With the free ion's multiplets, we obtain for EuAlSiH in No. 156 a μ_eff (free f ion, 300 K) of 7.9 μ_B.